Computed values

ωB97M-V//r²SCAN+rVV10 with a CCSD(T) cluster correction run on α-cristobalite SiO2(101) with 4.9 single silanols per nm², reaction O-H* + BCl3 → O-BCl2* + HCl (first ligand exchange), 1.63 nm² cell (remark: not checked against measurements) finished: adsorption energy prior to reaction, negative for binding = -0.67 eV
RPBE//r²SCAN+rVV10 run on Si(100)-(2×1), with one H on each dimer atom, etch step (*Si)2(*SiH)SiCl + H2O(g) → (*Si)2SiCl(OH) + *SiH2 (H2O breaking the Si-Si dimer bond), 1.18 nm² cell (remark: not checked against measurements) finished: pre-reaction adsorption energy (negative = favorable) = 0.07 eV, reaction energy from separated reactants to product = -0.13 eV